* intermetallic V12Al3Sn [No. 47]: DFT-r2SCAN occupation n_3d per V atom 4.0, mean energy of the filled vanadium 3d states measured from the Fermi level -1.43 eV, occupation n_3p per Al atom 2.6, mean energy of the filled aluminum 3p states measured from the Fermi level -2.60 eV, occupation n_5s per Sn atom 1.3, mean energy of the filled tin 5s states measured from the Fermi level -8.65 eV
* Ge3 La8 S1 Se4 [No. 166]: r²SCAN+rVV10 unscreened Drude plasma frequency ħω_p 3.05 eV, position of the lowest plasmon resonance 11.79 eV, total solar absorptance of an opaque surface 66 %, daylight transmission at 10 nm thickness 51 %, width of the hyperbolic frequency range 0.00 eV, avg. Im ε_inter for λ from 800 to 2500 nm 5.7
* intermetallic Ca2PdZn3 [No. 166]: DFT-r2SCAN width of the hyperbolic frequency range 0.00 eV, avg. Im ε_inter for λ from 800 to 2500 nm 33
* In1 P1 S4 [No. 112]: r²SCAN+rVV10 indium electric field gradient (V_zz) -10.1 ×10²¹ V/m², asymmetry parameter of the electric field gradient at In 0.12, size of the In NMR quadrupolar coupling C_Q 188 MHz, max. NQR freq. (In) 31.3 MHz, phosphorus electric field gradient (V_zz) -0.31 ×10²¹ V/m², asymmetry parameter of the electric field gradient at P 0.54
* CuZr2Se4 [Fd-3m]: DFT-r2SCAN absorption cross section per unit volume of a small sphere in water from 400 to 700 nm 17 μm²/μm³, absorption cross section per unit volume of a small sphere in water from 700 to 1350 nm 5.1 μm²/μm³
* La4Ag2O (lanthanum silver oxide) [No. 139]: DFT-r2SCAN bulk elastic modulus 62 GPa
* FeInZrS3 (iron indium zirconium sulfide) [No. 63]: DFT-r2SCAN volume dependence of the magnetic moment, ∂ln m/∂ln V 0.21, B 36.6 GPa
* SrYAgF6 (strontium yttrium silver fluoride) [No. 163]: r²SCAN shifted to the HSE06 gap real part of the refractive index at 589 nm with the electric field perpendicular to c 1.48, c-axis refractive index at 589 nm 1.46
* Rb3SrPu2O9 (rubidium strontium plutonium oxide) [No. 8]: r²SCAN+U Pu–O nearest-neighbor distance 1.92 Å, Sr–O nearest-neighbor distance 2.42 Å, Rb–O nearest-neighbor distance 3.00 Å
* intermetallic NiPd [No. 166]: DFT-r2SCAN average Bader volume of Ni 11.4 Å3, average Bader volume of Pd 14.9 Å3
* Zr4Cu3P8 (zirconium copper phosphide) [No. 115]: DFT-r2SCAN interband contribution to ε_2 at 3 eV 16, interband contribution to ε_2 at 5 eV 11
* C21H17ClFN3O2 [P1]: r²SCAN+rVV10 avg. Bader charge (C) 0.23 e, avg. Bader charge (H) 0.08 e, avg. Bader charge (O) -1.22 e, avg. Bader charge (N) -0.95 e, avg. Bader charge (Cl) -0.25 e, avg. Bader charge (F) -0.69 e
* C19H15N3 [No. 2]: r²SCAN+rVV10 C–H nearest-neighbor distance 1.08 Å, C–N nearest-neighbor distance 1.32 Å, nearest-neighbour N–N distance 1.37 Å, nearest-neighbour C–C distance 1.39 Å
* KGaH4 [Pnma]: DFT-r2SCAN pressure coefficient of the band gap dE_g/dP 17.1 meV/GPa, theoretical dE_g/d ln V -0.23 eV, theoretical V(∂E_g^dir/∂V) -1.09 eV, B 13.4 GPa
* intermetallic Y4Ir7Sn6 [No. 229]: DFT-r2SCAN E_form -0.77 eV atom⁻¹
* Y2Pt2Si3 (yttrium platinum silicide) [No. 63]: DFT-r2SCAN N(E_F) including spin-orbit coupling 0.34 per eV per atom, cohesive energy with SOC 5.70 eV atom⁻¹